crystal & symmetry & system & method & result \\
\hline
VLaN$_3$ & C2/m, No. 12 & temperature: 300, grain: 20 & r2SCAN meta-GGA & lattice thermal conductivity along the most conductive direction at 300 K (BTE, r2SCAN) 2.41 W/(m·K); isotopically pure average lattice thermal conductivity at 300 K (r2SCAN, BTE) 2.06 W/(m·K); four-phonon contribution to the total scattering rate of heat-carrying phonons at 300 K (BTE, r2SCAN) 6.8 %; mean free path above which phonons carry half of the heat at 300 K (Boltzmann transport, r²SCAN) 9.2 nm; lattice contribution to the thermal conductivity along a at 300 K (Boltzmann transport, r2SCAN functional) 1.87 W/(m·K); phonon thermal conductivity along b at 300 K from r²SCAN Boltzmann transport calculations 2.41 W/(m·K) \\
CsTeSe$_3$ & P2$_1$/c, No. 14 & - & r2SCAN+rVV10 & lattice thermal conductivity along the most conductive direction at 300 K (BTE, r2SCAN) 0.65 W/(m·K) \\